DFT results

crystal, symmetry, case, theory, mean ε_trans [%]
tetragonal lead titanate, No. 99, "ε_[110] = -1.5%, uniaxial", DFT-PBE, 0.766